DFT results

Task: estimate the DFT (r2SCAN) result for scheelite strontium tungsten oxide in #88.
Answer: shear modulus (Hill average) 35.56 GPa, Young's modulus (Hill average) 91.96 GPa, elastic constant C11 126.4 GPa, elastic constant C12 63.55 GPa, elastic constant C13 45.45 GPa and elastic constant C33 110.0 GPa

Task: estimate the WC result for a Pb dopant on an In site in a sheet of InGaSeTe (substituted fraction x = 1/9).
Answer: calculated widest gap near the Fermi level 0.299 eV and calculated gap between filled and empty levels 0.000 eV

Q: What does HSE06+D3(BJ) give for InGeS₃ in #12 (remark: doubtful: it includes the strain energy of another functional's geometry)?
A: The formation energy is -0.56 eV/atom.

Q: What does DFT (LDA) give for Cu₃Al in #71?
A: The calculated band gap is 0.00 eV.

Q: What does DD-r2SCANH give for Bi substituting for As (site 3 of 3) in InGa7P2As6 in Cmm2 (1 in 12)?
A: The calculated widest gap near the Fermi level is 1.120 eV and the calculated gap between filled and empty levels is 1.120 eV.

Q: What does TASK give for the (100) surface plane of Li₃UO₄ in #139 (4.4 Å slab)?
A: The calculated band gap is 0.98 eV.

Q: What does DFT (PBEsol) give for a neutral B-site vacancy in UFe₃B₂ in #191 (cell size N_atoms = 36)?
A: The density of states within about 0.4 eV of the Fermi level is 1.034 states/eV per atom.

Q: What does rVV10 give for a 2D sheet of ordered PtSe₁.₅Te₀.₅ in #11 (thickness of 3 layers)?
A: The cleavage energy is 0.63 J/m2.

Q: What does DFT (PBEsol) give for a neutral B vacancy (site 1 of 3) in BaYB12 in P4/mmm (28-atom cell, from the pure elements)?
A: The formation energy is 4.30 eV.

Q: What does AM05 give for a neutral Ir antisite on the In site (7-fold site) in Ir₃In₇ in #229 (cell size N_atoms = 40) (remark: doubtful: the moment doesn't fit the electron count, so bands are partly filled on this k-mesh)?
A: The net spin moment of the cell is 0.506 μB and the largest spin moment on one atom is 0.157 μB.

Q: What does MACE-MPA-0 (machine-learned potential) give for LaPd₂Hg₂ in #69?
A: The volume is 23.1 Å³/atom.

Q: What does r2SCAN+rVV10 give for a Fe dopant on a Mo site in molybdic anhydride-II in #11 (substituted fraction x = 1/8) (remark: doubtful)?
A: The net spin moment of the cell is 4 μB.

Q: What does hybrid DFT (HSE06) give for the neutral O self-interstitial in Bi₄V₂O₁₁ in #2 (cell size N_atoms = 34)?
A: The largest shift of a host atom is 1.313 Å.

Task: estimate the vdW-DF2 result for a Ba dopant on a Sr site in Sr₂Ca₃LaTe₆ in #12 (substituted fraction x = 1/6) (remark: doubtful: it includes the strain energy of another functional's geometry).
Answer: substitution energy -0.03 eV

Q: What does DFT (r2SCAN) give for the (010) surface of SrCuMnSe3 in P21/m (3.9 Å film)?
A: The electron affinity is 5.00 eV.

Q: What does DFT (r2SCAN) give for a Cu dopant on a Rh site in MgRh₂Pt in #123 (substituted fraction x = 1/16)?
A: The lattice constant a is 3.859 Å, the lattice constant c is 3.887 Å, the mean distance from the doped site to its 12 nearest neighbours is 2.728 Å and the change in volume per atom is -0.283 %.

Q: What does hybrid DFT (HSE06) give for a Ba dopant on a Sr site in SrGaSi in #109 (substituted fraction x = 1/10)?
A: The substitution energy is 0.17 eV.

Q: What does DFT (r2SCAN) give for the (112̄0) surface plane of Sr₂Ag₂PBi in #156 (6.9 Å slab)?
A: The ionization potential is 4.08 eV.

Task: estimate the optPBE-vdW result for a neutral O-site vacancy (3-fold site) in RbScSe₂O₆ in #186 (pure-element reservoirs, 40-atom supercell) (remark: doubtful: it includes the strain energy of another functional's geometry).
Answer: formation energy 2.93 eV

Q: What does DFT (r2SCAN) give for MnFeCo₃Ni₃ in #47?
A: The density of states within about 0.4 eV of the Fermi level is 0.689 states/eV per atom, the spin polarisation near the Fermi level is -55.33 % and the largest spin moment on one atom is 3.525 μB.

Q: What does HSEsol give for ordered AlP₀.₅As₀.₅ in #11?
A: The hole mass (harmonic mean over directions) is 0.214 m_e.

Q: What does hybrid DFT (HSE06) give for the neutral O interstitial in Ta₂Nb in #139 (cell size N_atoms = 27)?
A: The density of states within about 0.4 eV of the Fermi level is 0.930 states/eV per atom.

Task: estimate the DFT (PBEsol) result for the (100) surface plane of Mg₂Pd₃Zn₄ in #12 (8.3 Å slab).
Answer: work function 3.88 eV

Task: estimate the DFT (r2SCAN) result for a neutral P-on-Ga antisite in GaAlPSb in P-4m2 (32-atom cell).
Answer: net spin moment of the cell 0.000 μB and largest spin moment on one atom 0.000 μB